compound	space group	system	functional	result	experimental value
wurtzite magnesium telluride	-	+2.4% (11-20) biaxial strain	DFT (PBE)	ε<sub>s</sub> 8	unstrained MgTe (β, wurtzite, P63mc): static permittivity 6.1
MgZnGe2O6	R3	-1.6% uniaxial strain along [11-20]	SevenNet-l3i5 (machine-learned potential)	strain energy E<sub>s</sub> 1.987 meV/atom; stress along the uniaxial loading direction (positive for tension) -3.861 GPa	-